First-principles data

Crystal	Space group	Theory	⟨ω$_{ph}$⟩ (HSE06) [cm^-1]	Vibrational zero-point energy (ZPE) with the HSE06 hybrid functional [meV atom⁻¹]	Wavenumber of the softest cell-doubling phonon with the HSE06 hybrid functional (negative when imaginary) [cm^-1]	Phonon ω$_{max}$ (HSE06) [cm^-1]	per-axis RMS thermal displacement of Sr atoms at 0 K from HSE06 [Å]	HSE06 mean force constant of Sr [N/m]
Sr$_{6}$CaZrB$_{6}$O$_{18}$	R-3, #148	harmonic phonons in HSE06 (as a correction to r²SCAN's)	467	86.9	54	1410	0.0429	105.6